Simulation summary

Formula; Space group; Case; Theory; Remark; Result
CsAg2CeCl6; R3; -; PBEsol; -; net spin moment 0.10 μ_B/atom
Zn2CdMgBa2Se6; C2/m; +1.6% biaxial strain in the (010) plane; PBEsol; -; ε(0) 16.6
TaWRu6; P4/mmm; -; r2SCAN+SOC; -; V/N 14.3 Å³ per atom
Cd2GeSiAs2P2; C2; -; r2SCAN; -; ΔH_f -0.20 eV per atom
Cd2Ca7SrBa2; I4mm; -; BEEF-vdW; -; calculated bandgap 0.00 eV
TiSTe; P-6m2; at 4.5 GPa; rVV10; without LO-TO splitting; highest phonon wavenumber at q = 0 (without LO–TO splitting) 359 cm^-1
YSr2S3; P-3m1; on the lattice of Ca2YS3; HSE06; -; electronic density of states near the Fermi level (within about 0.2 eV) 0.196 states/eV per atom
Mg3Cu3In; R-3m; on the lattice of Mg3Rh3In; HSE06; -; calculated bandgap 0.00 eV
AlMoV4; P4/mmm; -; r2SCAN; -; "basal-plane resistivity due to electron-phonon scattering at room temperature 29.81 μΩ-cm; phonon-limited resistivity along the c axis at room temperature 53.55 μΩ-cm; total EPC strength λ 0.481; electronic MFP λ_e (T = 300 K) 3.983 nm"
AuC2N3; Cmcm; +1.2% biaxial strain in the (001) plane; HSE06+D3; -; "unit-cell edge length a 3.594 Å; b 6.249 Å; cell parameter along the c axis 16.59 Å; density 4.687 g cm⁻³; average nearest-neighbor distance 1.312 Å; shortest center-to-vertex distance in the Au coordination polyhedron 1.953 Å"
In2AgCa3; P4/mmm; -; HISS; -; calculated bandgap 0.00 eV
Zn4CdSe5; I-4m2; -; PET-MAD-S 1.6 (machine-learned potential); -; min. optical phonon freq. at Γ (imag. as negative) 41.64 cm^-1
SnSiGe2; Fmm2; +4.5% biaxial strain in the (010) plane, other dimensions held; HSE06; -; calculated bandgap 0.00 eV
CdNaKSe2; I-4m2; -; PET-OMAD-S (machine-learned potential); -; "polycrystalline shear modulus in the Voigt-Reuss-Hill approximation 5.68 GPa; polycrystalline Young's modulus (Hill) 15.62 GPa; elastic constant C11 47.53 GPa; elastic constant C12 10.07 GPa; elastic constant C13 9.68 GPa; elastic constant C33 35.72 GPa"
NiScC2; Amm2; -; SevenNet-l3i5 (machine-learned potential); -; "polycrystalline shear modulus in the Voigt-Reuss-Hill approximation 64.54 GPa; polycrystalline Young's modulus (Hill) 171.2 GPa; Hill-averaged Poisson ratio 0.326; speed of sound (longitudinal, polycrystalline) 7.112 km/s; aggregate shear-wave velocity V_S 3.611 km/s; Θ_D (elastic) 546.6 K"
InZnCsCl6; P312; -; HSE06; -; "unit-cell edge length a 6.537 Å; cell parameter along the c axis 7.879 Å; density 2.994 g cm⁻³; average nearest-neighbor distance 2.602 Å; mean nearest-neighbour (NN) distance of chlorine for a coordination number of 2 2.507 Å"